Computed values

Sn3GeO8 (Immm), interstitial O, in the growth that favours it most by r²SCAN with HSE06 band edges => ΔHf (EF = E_VBM + Eg/2) 3.58 eV
SrZn5 (P6/mmm, no. 191), (10-10) face, top layer Zn, then 2 Zn by DFT-r2SCAN => electron work function 4.13 eV
Ca3Ga2N4 (C2/c), Ca and Ga on each other's sites, charge: 0 by DFT-r2SCAN => E_f (close antisite pair) 3.34 eV
CuNb3O8 (P21/c), (10-1) surface, ending in 4 O over Nb, from the bulk band edges by DFT-r2SCAN => IP 5.52 eV